Computed values

[LAK on r2SCAN geometries] amorphous InGaZnO4, In atom (bonded to 5 O and 1 H; to 6 O without the defect; 2.37 Å from the defect) at an O vacancy holding one H (charge +1; as H on metal; the missing O was bonded to 3 In and 1 Ga; nearest metals Ga at 1.9 Å, In at 2.2 Å, In at 2.4 Å, In at 2.6 Å and Ga at 3.6 Å) (remark: such values missed their lab check, which had only other elements; a learned potential made the glass): QCC C_Q for In-115 = 286 MHz